Computed values

| compound | symmetry | system | method | remark | result |
|---|---|---|---|---|---|
| Cu2CdIn2Se5 | Cm | electrons | HSE06+SOC | - | Seebeck coefficient at 900 K and a carrier concentration of 1e+18 cm⁻³ -287 μV K⁻¹; Seebeck coefficient at 900 K and a carrier concentration of 1e+19 cm⁻³ -163 μV K⁻¹ |
| Ruddlesden–Popper Ba3O7Zr2 | - | mobile holes (h⁺) | HSE06+SOC | - | Seebeck coefficient at 600 K and a carrier concentration of 1e+18 cm⁻³ 832 μV K⁻¹; Seebeck coefficient at 600 K and a carrier concentration of 1e+19 cm⁻³ 634 μV K⁻¹; Seebeck coefficient at 600 K and a carrier concentration of 1e+20 cm⁻³ 436 μV K⁻¹; Seebeck coefficient at 600 K and a carrier concentration of 1e+21 cm⁻³ 242 μV K⁻¹ |
| tetragonal NbO5P | - | conduction-band electrons | r2SCAN+SOC | - | Seebeck coefficient at 900 K and a carrier concentration of 1e+18 cm⁻³ -851 μV K⁻¹; Seebeck coefficient at 900 K and a carrier concentration of 1e+19 cm⁻³ -653 μV K⁻¹; Seebeck coefficient at 900 K and a carrier concentration of 1e+20 cm⁻³ -455 μV K⁻¹; Seebeck coefficient at 900 K and a carrier concentration of 1e+21 cm⁻³ -259 μV K⁻¹ |
| strontium palladium platinum silicide (SrPdPtSi2) | I-4m2 | inner-shell 2p3/2 electrons of Si atoms | HSE06 | - | binding energy below the Fermi energy 99.23 eV |
| In2SnTe4 | I-4 | - | r²SCAN | - | n (E ⊥ c) 3.935; refractive index n_c (E ∥ c) 3.267 |
| aluminum selenide (AlSe) | P63/mmc | conduction-band electrons | HSE06+SOC | - | peak thermoelectric power factor per relaxation time at 300 K for a thermopower magnitude of 100 μV/K or more 12 ×10¹⁰ W/(m K² s) |
| GeO8P2Pb | C2/c | - | r²SCAN | without LO-TO splitting | highest phonon wavenumber at q = 0 (without LO–TO splitting) 1189 1/cm |
| copper manganese oxide (CuMnO3) | P-1 | evaluated at temperature T = 300 K | r2SCAN+U | - | third-order force as a percentage of the second-order force for classical thermal displacements 14; four-phonon percentage of the total scattering rate of heat-carrying phonons 6; percentage of κ_lat carried by phonon coherences 2 |
| Zn3In2F8 | C2/m | at 300 K | r2SCAN+rVV10 | - | ω at 50% κ_ph accumulation (100 nm grains) 32 1/cm; ω at 90% κ_ph accumulation (100 nm grains) 182 1/cm |
| scandium tin oxide (Sc3SnO) | P4/mbm | - | r²SCAN | - | per-axis rms displacement of Sc atoms from equilibrium at 0 K 0.046 Å; per-axis rms displacement of Sn atoms from equilibrium at 0 K 0.038 Å; per-axis rms displacement of O atoms from equilibrium at 0 K 0.058 Å |
| GeV3O9 | Cc | - | r2SCAN+U | - | computed minimum vertical gap between the valence and conduction bands 0.89 eV |
| Ca2N8Si5 | Cc | mobile holes (h⁺) | HSE06+SOC | - | maximum S²σ/τ at 300 K 10 ×10¹⁰ W/(m K² s); maximum S²σ/τ at 600 K 15 ×10¹⁰ W/(m K² s); maximum S²σ/τ at 900 K 16 ×10¹⁰ W/(m K² s) |
| Cu3ScS3 | R-3 | - | r2SCAN+SOC | The undoped crystal's own electrons and holes change the coefficient by 10 μV/K or more up to 10¹⁸ per cm³ at 900 K, and the second set's often at heavier doping and lower temperature too. Those values hang on the gap, and on giving electrons and holes the same relaxation time. r2SCAN usually makes a gap too narrow. HSE06 gives these bands a gap of 1.95 eV | thermoelectric power of the undoped crystal at 600 K 294 μV K⁻¹; thermoelectric power of the undoped crystal at 900 K 279 μV K⁻¹ |
| ZrRu4Al3 | P4/mmm | - | r²SCAN | - | plasma frequency ω_p 5.1 eV; rms Fermi velocity 0.43 ×10⁶ m/s; sum of the spin-up and spin-down DOS at the Fermi energy 0.76 per eV per atom; electron–phonon mass-enhancement parameter λ 0.34; transport electron-phonon coupling constant 0.35; energy below which phonons contribute 50% of the transport coupling constant λ_tr 19 meV |
| zirconium palladium silicide (ZrPdSi) | Pnma | - | r2SCAN+SOC | The undoped crystal's own electrons and holes change the coefficient by 10 μV/K or more up to 10²¹ per cm³ at 300 K, up to 10²¹ at 600 K and up to 10²¹ at 900 K, and the second set's often at heavier doping and lower temperature too. Those values, of which some even have their sign reversed, hang on the overlap, and on giving electrons and holes the same relaxation time. HSE06 gives these bands no gap | thermoelectric power of the undoped crystal at 300 K -13 μV K⁻¹; thermoelectric power of the undoped crystal at 600 K -10 μV K⁻¹; thermoelectric power of the undoped crystal at 900 K -17 μV K⁻¹ |
| Hg2Zn2OF6 | Fd-3m | - | r²SCAN | - | ω_max 526 1/cm; first moment of the normalized phonon density of states 232 1/cm; Debye temperature from the first moment of the phonon density of states 445 K; widest phononic band gap 0 1/cm; vibrational zero-point energy 43.1 meV atom⁻¹; specific heat c_v at 298 K 0.365 J/(g K) |